Crystal	Case	Functional	Remark	Quadrupole coupling C_Q of ²H [MHz]	Field-gradient asymmetry η
amorphous InGaZnO₄ with a low mass density of 5.53 g cm⁻³	H atom (neighbours Zn at 1.76 Å (which has 3 O), In at 1.94 Å (5 O); nearest O at 2.44 and 2.51 Å) at interstitial H (charge -1; as H on metal; nearest metals Zn at 1.8 Å, In at 1.9 Å, Zn at 2.5 Å, Ga at 2.8 Å and In at 3.1 Å)	HSE06 on r2SCAN geometries	such values missed their lab check, which had only other elements; a learned potential made the glass; usually not the lowest form at this charge	-0.033	0.67